Computed values

We ran DD-PBE0 on HSE06 geometries on germanium incorporated on the nitrogen sublattice in hexagonal gallium nitride (charge +2, spin 3/2, about C3v symmetry, nucleus: Ga with 4 N at 1.95 to 1.96 Å, 3.31 Å from the atom with the most spin) and found that its e²qQ/h for ⁶⁹Ga is -4.10 MHz and its Voronoi spin population of the atom is 0.002 electrons.